Relaxed structures from a DFT study of Hf on Si's site at the 90° Shockley partial in Si (Fd-3m)

They can include metastable forms and reference structures, such as a clean host or a free molecule. Learned potentials proposed many of the starting structures, and made any amorphous part.

The defect in the dipole's cell (HfSi575, charge -1, net moment 1 μB), relaxed in r2SCAN:
576
Lattice="18.8602 -18.9094 0.0129 21.0645 18.9094 -0.0214 0 0 15.3992" pbc="T T T"
Si 19.642 -16.151 0.026
Si 21.829 -15.346 0.026
Si 15.054 -13.025 0.016
Si 21.739 -12.989 0.018
Si 17.277 -12.218 0.019
Si 23.923 -12.156 0.015
Si 10.542 -9.889 0.017
Si 17.255 -9.851 0.015
Si 23.903 -9.814 0.01
Si 19.482 -9.06 0.013
Si 19.518 -6.699 0.013
Si 8.26 -5.887 0.013
Si 15.067 -5.906 0.008
Si 21.746 -5.905 0.009
Si 28.351 -5.917 0.018
Si 34.848 -3.665 0
Si 28.416 -3.572 0.02
Si 8.187 -3.513 0.003
Si 15.168 -3.538 0.007
Si 21.854 -3.547 0.011
Si 3.686 -2.757 0.025
Si 17.442 -2.762 0.007
Si 24.085 -2.751 0.002
Si 30.603 -2.712 0.04
Si 17.737 -0.412 0.015
Si 19.976 0.394 0
Si 33.979 2.645 0.003
Si 20.253 2.744 0.009
Si 26.975 2.696 -0.007
Si 7.338 2.792 0.006
Si 13.74 2.893 0.018
Si 29.29 3.414 0.018
Si 22.501 3.541 0.01
Si 36.19 3.516 0.005
Si 15.949 3.604 0.008
Si 29.338 5.811 0.02
Si 16.012 5.939 0.006
Si 22.612 5.9 0.007
Si 31.591 6.612 -0.001
Si 18.224 6.706 0.004
Si 24.856 6.678 0.01
Si 24.889 9.044 0.006
Si 18.249 9.05 0.004
Si 13.846 9.842 0.011
Si 20.457 9.845 0
Si 27.125 9.827 0.011
Si 13.824 12.18 0.028
Si 20.427 12.2 0
Si 27.102 12.203 0.002
Si 16.034 12.92 -0.004
Si 22.635 12.993 -0.001
Si 22.544 15.351 -0.001
Si 18.128 16.131 -0.002
Si 3.367 -0.396 0.095
Si 1.112 0.399 0.051
Si 7.629 0.428 0.078
Si 13.346 0.611 0.266
Si 31.294 -0.45 0.743
Si 11.133 0.617 1.26
Si 11.722 -3.431 1.809
Si 33.435 -0.604 1.769
Si 10.575 2.869 1.762
Si 16.313 -16.156 1.941
Si 18.515 -15.352 1.948
Si 18.417 -12.995 1.941
Si 25.024 -12.956 1.925
Si 13.886 -12.273 1.94
Si 20.624 -12.201 1.94
Si 13.887 -9.878 1.932
Si 20.595 -9.845 1.935
Si 27.189 -9.811 1.905
Si 9.429 -9.052 1.942
Si 16.127 -9.073 1.942
Si 29.408 -9.086 1.921
Si 22.804 -9.042 1.935
Si 29.407 -6.766 1.924
Si 16.165 -6.695 1.944
Si 22.835 -6.692 1.933
Si 9.436 -6.646 1.931
Si 18.412 -5.914 1.94
Si 25.05 -5.906 1.923
Si 11.687 -5.832 1.872
Si 25.145 -3.555 1.924
Si 18.517 -3.55 1.944
Si 33.778 -2.905 1.931
Si 20.767 -2.756 1.935
Si 27.362 -2.782 1.943
Si 14.058 -2.706 1.912
Si 21.014 -0.402 1.938
Si 27.58 -0.423 1.897
Si 23.268 0.396 1.907
Si 37.72 0.397 1.916
Si 23.597 2.743 1.934
Si 4.075 2.761 1.941
Si 16.962 2.751 1.937
Si 32.717 3.352 1.925
Si 19.187 3.542 1.936
Si 25.886 3.501 1.933
Si 6.226 3.61 1.91
Si 12.709 3.731 1.922
Si 32.711 5.773 1.921
Si 19.293 5.897 1.931
Si 25.973 5.874 1.932
Si 12.731 6.039 1.927
Si 14.946 6.742 1.929
Si 21.517 6.696 1.93
Si 8.341 6.774 1.863
Si 28.26 9.029 1.936
Si 14.951 9.071 1.93
Si 21.554 9.055 1.929
Si 17.157 9.836 1.931
Si 23.778 9.847 1.928
Si 17.126 12.175 1.932
Si 23.756 12.211 1.928
Si 19.315 12.985 1.925
Si 25.98 13.01 1.928
Si 19.226 15.336 1.923
Si 21.409 16.142 1.924
Si 21.091 18.501 1.932
Si 31.583 -5.948 1.97
Si 31.57 -3.599 1.998
Si 4.837 -3.533 1.954
Si 7.061 -2.707 1.962
Si 14.527 -0.377 2.012
Si 4.484 0.415 2.018
Si 16.745 0.396 1.963
Si 30.353 2.64 2.006
Si 28.237 6.632 1.953
Si 6.796 -0.339 2.116
Si 29.781 0.331 2.305
Si 11.235 -0.343 3.468
Si 34.353 0.349 3.74
Si 9.466 3.686 3.698
Si 26.087 -9.067 3.838
Si 12.774 -9.041 3.849
Si 26.093 -6.739 3.847
Si 12.793 -6.64 3.828
Si 28.307 -6.035 3.844
Si 28.33 -3.728 3.85
Si 24.078 -2.758 3.848
Si 10.662 -2.652 3.757
Si 24.291 -0.402 3.842
Si 36.627 -0.415 3.814
Si 26.516 0.364 3.811
Si 33.989 2.703 3.832
Si 13.681 2.783 3.829
Si 36.21 3.528 3.841
Si 9.448 6.012 3.764
Si 11.641 6.776 3.849
Si 24.905 9.064 3.85
Si 27.146 12.256 3.847
Si 22.525 15.344 3.85
Si 18.12 16.141 3.844
Si 19.638 -16.15 3.876
Si 21.825 -15.346 3.876
Si 15.063 -13.016 3.861
Si 21.729 -12.995 3.866
Si 17.285 -12.218 3.865
Si 23.922 -12.195 3.86
Si 10.546 -9.881 3.863
Si 17.261 -9.853 3.862
Si 23.888 -9.851 3.857
Si 19.486 -9.063 3.861
Si 19.522 -6.703 3.86
Si 15.054 -5.877 3.867
Si 21.746 -5.906 3.857
Si 8.325 -5.808 3.866
Si 21.852 -3.551 3.855
Si 34.829 -3.624 3.884
Si 15.128 -3.499 3.874
Si 8.315 -3.392 3.858
Si 3.659 -2.764 3.871
Si 17.421 -2.748 3.872
Si 3.326 -0.405 3.884
Si 17.707 -0.397 3.932
Si 1.087 0.4 3.869
Si 13.432 0.424 3.906
Si 19.97 0.394 3.891
Si 20.259 2.745 3.862
Si 26.973 2.699 3.882
Si 7.294 2.894 3.862
Si 15.898 3.55 3.856
Si 22.506 3.544 3.855
Si 29.344 5.828 3.904
Si 15.99 5.901 3.851
Si 22.619 5.907 3.853
Si 31.604 6.623 3.853
Si 18.206 6.682 3.855
Si 24.864 6.691 3.85
Si 18.238 9.032 3.853
Si 11.639 9.096 3.851
Si 13.851 9.836 3.853
Si 20.445 9.837 3.854
Si 27.145 9.866 3.851
Si 13.834 12.166 3.861
Si 20.416 12.193 3.852
Si 16.027 12.948 3.861
Si 22.622 12.987 3.851
Si 30.464 -2.857 3.968
Si 29.309 3.434 3.952
Si 7.708 0.604 4.129
Si 29.867 -0.622 4.478
Si 9.91 0.608 5.129
Si 27.693 -0.609 5.566
Si 10.444 2.854 5.631
Si 11.712 -3.439 5.743
Si 33.459 -0.427 5.735
Si 8.353 6.75 5.715
Si 16.291 -16.161 5.8
Si 18.5 -15.363 5.801
Si 18.407 -13.004 5.796
Si 25.019 -12.944 5.799
Si 13.939 -12.213 5.788
Si 20.616 -12.212 5.793
Si 20.585 -9.856 5.79
Si 13.914 -9.838 5.774
Si 27.192 -9.827 5.759
Si 9.429 -9.054 5.79
Si 16.15 -9.053 5.786
Si 22.793 -9.061 5.782
Si 29.398 -9.064 5.787
Si 9.436 -6.652 5.788
Si 16.182 -6.686 5.782
Si 22.817 -6.715 5.784
Si 29.397 -6.743 5.79
Si 31.605 -6.007 5.806
Si 18.427 -5.909 5.785
Si 25.027 -5.942 5.775
Si 11.683 -5.838 5.767
Si 31.582 -3.687 5.835
Si 25.09 -3.606 5.779
Si 4.823 -3.549 5.784
Si 18.535 -3.55 5.785
Si 27.299 -2.897 5.76
Si 20.786 -2.754 5.784
Si 33.708 -2.796 5.777
Si 7.033 -2.71 5.775
Si 14.02 -2.699 5.823
Si 21.057 -0.403 5.799
Si 4.321 0.407 5.83
Si 23.292 0.404 5.784
Si 37.68 0.389 5.767
Si 16.946 2.748 5.788
Si 30.626 2.694 5.847
Si 4.074 2.771 5.789
Si 23.589 2.754 5.784
Si 19.181 3.534 5.784
Si 25.862 3.53 5.782
Si 32.857 3.505 5.788
Si 6.231 3.63 5.805
Si 12.656 3.587 5.756
Si 12.699 5.933 5.761
Si 19.291 5.891 5.779
Si 25.964 5.897 5.78
Si 32.782 5.877 5.777
Si 14.913 6.695 5.771
Si 21.516 6.688 5.778
Si 28.217 6.68 5.793
Si 14.936 9.034 5.771
Si 21.553 9.048 5.776
Si 28.251 9.06 5.781
Si 17.144 9.814 5.776
Si 23.778 9.836 5.776
Si 17.123 12.156 5.775
Si 23.751 12.201 5.772
Si 19.307 12.987 5.774
Si 25.972 12.997 5.771
Si 19.22 15.345 5.774
Si 21.408 16.146 5.777
Si 21.094 18.508 5.78
Si 6.529 -0.375 5.887
Si 16.585 0.404 5.859
Si 14.263 -0.337 5.954
Si 31.266 0.39 5.985
Si 9.815 -0.374 7.314
Si 10.411 -2.683 7.6
Si 26.751 0.34 7.575
Si 9.461 3.678 7.59
Si 9.438 6.001 7.643
Si 19.636 -16.152 7.729
Si 21.824 -15.35 7.726
Si 15.062 -13.01 7.723
Si 21.734 -12.993 7.719
Si 17.285 -12.212 7.723
Si 23.919 -12.162 7.716
Si 10.549 -9.872 7.72
Si 17.26 -9.845 7.718
Si 23.896 -9.821 7.71
Si 12.785 -9.059 7.702
Si 19.486 -9.056 7.716
Si 26.102 -9.04 7.685
Si 12.816 -6.673 7.679
Si 19.522 -6.695 7.716
Si 26.125 -6.701 7.699
Si 8.261 -5.887 7.712
Si 15.072 -5.901 7.71
Si 21.751 -5.902 7.712
Si 28.337 -5.943 7.715
Si 28.381 -3.603 7.712
Si 34.811 -3.621 7.686
Si 8.189 -3.513 7.703
Si 15.172 -3.534 7.709
Si 21.859 -3.542 7.715
Si 3.686 -2.757 7.724
Si 17.447 -2.759 7.711
Si 24.094 -2.748 7.705
Si 17.746 -0.409 7.724
Si 24.439 -0.403 7.653
Si 36.659 -0.416 7.722
Si 34.411 0.343 7.732
Si 1.095 0.397 7.748
Si 19.991 0.392 7.715
Si 20.255 2.743 7.711
Si 27.013 2.703 7.667
Si 33.995 2.695 7.73
Si 7.337 2.791 7.705
Si 13.739 2.894 7.719
Si 22.503 3.54 7.711
Si 29.319 3.462 7.701
Si 36.211 3.531 7.716
Si 15.946 3.607 7.708
Si 29.351 5.849 7.695
Si 16.009 5.944 7.704
Si 22.612 5.899 7.706
Si 31.608 6.635 7.703
Si 11.641 6.746 7.683
Si 18.223 6.704 7.703
Si 24.855 6.678 7.709
Si 18.249 9.048 7.701
Si 24.889 9.046 7.704
Si 11.639 9.07 7.688
Si 13.855 9.805 7.7
Si 20.454 9.848 7.699
Si 27.122 9.837 7.708
Si 13.841 12.129 7.707
Si 20.424 12.203 7.697
Si 27.102 12.209 7.7
Si 16.022 12.946 7.688
Si 22.633 12.994 7.698
Si 22.544 15.353 7.698
Si 18.108 16.136 7.698
Si 30.596 -2.885 7.791
Si 3.357 -0.398 7.791
Si 7.631 0.428 7.775
Si 13.344 0.611 7.968
Si 31.076 -0.609 8.078
Si 11.132 0.616 8.961
Si 11.722 -3.429 9.51
Si 10.574 2.868 9.463
Si 18.417 -12.995 9.647
Si 25.021 -12.958 9.627
Si 13.889 -12.269 9.647
Si 20.625 -12.2 9.643
Si 13.89 -9.874 9.635
Si 20.598 -9.843 9.638
Si 27.183 -9.817 9.608
Si 16.13 -9.07 9.645
Si 29.396 -9.089 9.628
Si 9.43 -9.049 9.646
Si 22.807 -9.038 9.638
Si 29.394 -6.769 9.634
Si 16.169 -6.692 9.646
Si 22.842 -6.688 9.637
Si 9.436 -6.643 9.633
Si 18.416 -5.91 9.642
Si 25.058 -5.899 9.627
Si 11.688 -5.83 9.573
Si 18.525 -3.545 9.647
Si 25.154 -3.548 9.633
Si 33.744 -2.905 9.634
Si 20.779 -2.753 9.64
Si 27.374 -2.776 9.641
Si 14.058 -2.705 9.612
Si 33.176 -0.63 9.578
Si 21.07 -0.402 9.637
Si 27.597 -0.426 9.616
Si 23.354 0.386 9.607
Si 37.713 0.393 9.639
Si 23.615 2.739 9.624
Si 4.074 2.76 9.641
Si 16.961 2.755 9.637
Si 32.725 3.365 9.645
Si 19.188 3.543 9.636
Si 25.902 3.489 9.619
Si 6.224 3.609 9.61
Si 12.707 3.731 9.623
Si 32.714 5.784 9.632
Si 19.293 5.897 9.629
Si 25.981 5.867 9.621
Si 12.731 6.039 9.629
Si 28.237 6.644 9.637
Si 14.946 6.74 9.632
Si 21.517 6.695 9.629
Si 8.338 6.77 9.565
Si 28.259 9.037 9.628
Si 14.952 9.067 9.635
Si 21.554 9.055 9.627
Si 17.156 9.837 9.622
Si 23.779 9.846 9.627
Si 17.124 12.176 9.617
Si 23.756 12.21 9.626
Si 19.313 12.985 9.622
Si 25.98 13.009 9.628
Si 19.222 15.336 9.617
Si 21.405 16.142 9.619
Si 21.085 18.5 9.635
Si 16.312 -16.159 9.658
Si 18.513 -15.352 9.655
Si 31.606 -6.077 9.662
Si 31.608 -3.778 9.693
Si 4.837 -3.535 9.653
Si 7.061 -2.708 9.661
Si 14.527 -0.376 9.712
Si 4.485 0.414 9.71
Si 16.743 0.4 9.665
Si 29.78 0.385 9.673
Si 30.36 2.682 9.668
Si 6.797 -0.34 9.812
Si 31.241 -0.535 11.211
Si 11.233 -0.344 11.168
Si 9.466 3.685 11.399
Si 26.107 -9.032 11.539
Si 12.792 -6.642 11.529
Si 10.661 -2.652 11.458
Si 36.633 -0.421 11.545
Si 34.342 0.269 11.532
Si 13.681 2.782 11.529
Si 22.516 3.539 11.548
Si 22.623 5.902 11.549
Si 9.448 6.01 11.466
Si 24.87 6.683 11.545
Si 18.237 9.034 11.548
Si 24.907 9.058 11.546
Si 20.416 12.19 11.548
Si 27.146 12.25 11.548
Si 16.034 12.934 11.55
Si 22.622 12.984 11.549
Si 22.525 15.341 11.546
Si 18.129 16.137 11.543
Si 19.646 -16.147 11.578
Si 21.832 -15.339 11.576
Si 15.051 -13.038 11.567
Si 21.738 -12.985 11.567
Si 17.275 -12.227 11.569
Si 23.931 -12.179 11.56
Si 10.544 -9.886 11.567
Si 17.258 -9.86 11.564
Si 23.906 -9.83 11.558
Si 19.485 -9.064 11.563
Si 12.771 -9.044 11.551
Si 19.526 -6.703 11.561
Si 26.134 -6.692 11.55
Si 15.053 -5.878 11.568
Si 21.752 -5.901 11.56
Si 28.349 -5.936 11.552
Si 8.323 -5.809 11.567
Si 28.408 -3.595 11.566
Si 34.846 -3.644 11.561
Si 15.128 -3.499 11.574
Si 21.866 -3.544 11.559
Si 8.313 -3.393 11.558
Si 3.659 -2.766 11.569
Si 30.608 -2.81 11.589
Si 17.421 -2.747 11.57
Si 24.098 -2.748 11.559
Si 3.338 -0.406 11.577
Si 17.718 -0.396 11.625
Si 24.38 -0.397 11.565
Si 1.106 0.403 11.559
Si 13.429 0.424 11.604
Si 19.988 0.393 11.578
Si 26.638 0.356 11.596
Si 33.963 2.635 11.557
Si 20.266 2.745 11.557
Si 26.98 2.706 11.576
Si 7.293 2.893 11.561
Si 29.288 3.449 11.632
Si 36.181 3.5 11.551
Si 15.897 3.553 11.558
Si 29.335 5.833 11.581
Si 15.989 5.906 11.557
Si 31.595 6.617 11.56
Si 18.206 6.684 11.552
Si 11.64 6.776 11.551
Si 11.638 9.097 11.554
Si 13.857 9.821 11.569
Si 20.445 9.835 11.551
Si 27.147 9.858 11.553
Si 13.843 12.144 11.588
Si 7.707 0.603 11.828
Si 9.909 0.608 12.83
Si 10.443 2.853 13.331
Si 11.711 -3.441 13.443
Si 8.355 6.755 13.414
Si 16.296 -16.169 13.498
Si 18.502 -15.362 13.501
Si 18.411 -13.003 13.495
Si 25.023 -12.94 13.498
Si 13.903 -12.254 13.487
Si 20.62 -12.207 13.493
Si 13.897 -9.867 13.474
Si 20.591 -9.851 13.489
Si 27.196 -9.82 13.457
Si 9.426 -9.058 13.492
Si 16.135 -9.07 13.485
Si 22.8 -9.051 13.482
Si 29.398 -9.051 13.484
Si 9.433 -6.655 13.489
Si 16.175 -6.698 13.481
Si 22.831 -6.704 13.483
Si 29.397 -6.726 13.489
Si 31.592 -5.975 13.513
Si 18.421 -5.915 13.483
Si 25.044 -5.92 13.476
Si 11.68 -5.84 13.467
Si 4.822 -3.552 13.484
Si 18.532 -3.555 13.482
Si 25.13 -3.583 13.482
Si 31.627 -3.642 13.53
Si 33.791 -2.852 13.485
Si 20.783 -2.755 13.482
Si 27.336 -2.821 13.489
Si 7.031 -2.71 13.475
Si 14.018 -2.7 13.521
Si 33.273 -0.56 13.468
Si 27.795 -0.538 13.456
Si 21.061 -0.405 13.49
Si 4.323 0.408 13.528
Si 16.585 0.404 13.549
Si 23.298 0.4 13.477
Si 37.744 0.389 13.452
Si 30.486 2.585 13.52
Si 16.949 2.747 13.485
Si 4.078 2.773 13.488
Si 23.59 2.751 13.483
Si 32.766 3.398 13.487
Si 19.184 3.535 13.479
Si 25.862 3.527 13.484
Si 6.234 3.633 13.504
Si 12.656 3.586 13.456
Si 32.741 5.8 13.477
Si 12.7 5.931 13.461
Si 19.292 5.894 13.477
Si 25.963 5.892 13.481
Si 14.913 6.698 13.482
Si 21.52 6.686 13.475
Si 28.221 6.656 13.499
Si 14.936 9.038 13.491
Si 21.554 9.046 13.474
Si 28.253 9.042 13.484
Si 17.147 9.81 13.475
Si 23.779 9.833 13.473
Si 17.128 12.149 13.471
Si 23.752 12.197 13.47
Si 19.313 12.98 13.474
Si 25.973 12.993 13.471
Si 19.228 15.334 13.471
Si 21.413 16.143 13.474
Si 21.136 18.509 13.474
Si 6.53 -0.375 13.586
Si 14.263 -0.338 13.65
Hf 30.531 -0.117 13.66
Si 9.813 -0.375 15.015
Si 10.41 -2.684 15.3
Si 26.642 0.345 15.315
Si 34.475 0.307 15.295
Si 9.462 3.68 15.29
Si 9.44 6.004 15.341
Si 12.777 -9.07 15.399
Si 26.11 -9.027 15.383
Si 12.812 -6.681 15.377
Si 26.137 -6.686 15.398
Si 24.37 -0.401 15.39
Si 36.71 -0.418 15.373
Si 11.643 6.749 15.379
Si 11.642 9.073 15.381
